DFT results

Hf (P6$_3$/mmc, no. 194), dissolved Si; RPBE on r2SCAN geometries (remark: the same calculation in r2SCAN missed its lab check on differences between solutes); equilibrium activation enthalpy of vacancy-assisted diffusion, with its most stable site as the zero of energy: 3.06 eV
W (Pm-3n), dissolved Ca; RPBE on r2SCAN geometries (remark: the same calculation in r2SCAN missed its lab check on differences between solutes); equilibrium activation enthalpy of vacancy-assisted diffusion, with its most stable site as the zero of energy: 5.47 eV
Mo (Im-3m), dissolved Os; r2SCAN meta-GGA (remark: this method missed its lab check on differences between solutes); equilibrium activation enthalpy of vacancy-assisted diffusion, with its most stable site as the zero of energy: 4.12 eV
Nb (Im-3m), dissolved Ir; optB86b-vdW on r2SCAN geometries (remark: the same calculation in r2SCAN missed its lab check on differences between solutes); equilibrium activation enthalpy of vacancy-assisted diffusion, with its most stable site as the zero of energy: 4.43 eV
Ti (P6$_3$/mmc, no. 194), dissolved Bi; r2SCAN meta-GGA (remark: this method missed its lab check on differences between solutes); equilibrium activation enthalpy of vacancy-assisted diffusion, with its most stable site as the zero of energy: 2.57 eV
Cu (Fm$\bar{3}$m, no. 225), dissolved Bi; optB86b-vdW on r2SCAN geometries (remark: the same calculation in r2SCAN missed its lab check on differences between solutes); equilibrium activation enthalpy of vacancy-assisted diffusion, with its most stable site as the zero of energy: 1.39 eV
Re (P6$_3$/mmc, no. 194), dissolved Bi; optB86b-vdW on r2SCAN geometries (remark: the same calculation in r2SCAN missed its lab check on differences between solutes); equilibrium activation enthalpy of vacancy-assisted diffusion, with its most stable site as the zero of energy: 4.53 eV
Zr (P6$_3$/mmc, no. 194), dissolved Cd; r2SCAN meta-GGA (remark: this method missed its lab check on differences between solutes); equilibrium activation enthalpy of vacancy-assisted diffusion, with its most stable site as the zero of energy: 3.04 eV
Al (Fm-3m), dissolved Ru; PBEsol on r2SCAN geometries (remark: the same calculation in r2SCAN missed its lab check on differences between solutes); equilibrium activation enthalpy of vacancy-assisted diffusion, with its most stable site as the zero of energy: 2.68 eV
Ir (Fm$\bar{3}$m, no. 225), dissolved Rh; optB86b-vdW on r2SCAN geometries (remark: the same calculation in r2SCAN missed its lab check on differences between solutes); equilibrium activation enthalpy of vacancy-assisted diffusion, with its most stable site as the zero of energy: 4.31 eV
Ag (Fm$\bar{3}$m, no. 225), dissolved Cd; RPBE on r2SCAN geometries (remark: the same calculation in r2SCAN missed its lab check on differences between solutes); equilibrium activation enthalpy of vacancy-assisted diffusion, with its most stable site as the zero of energy: 1.11 eV
Au (Fm$\bar{3}$m, no. 225), dissolved W; RPBE on r2SCAN geometries (remark: the same calculation in r2SCAN missed its lab check on differences between solutes); equilibrium activation enthalpy of vacancy-assisted diffusion, with its most stable site as the zero of energy: 1.70 eV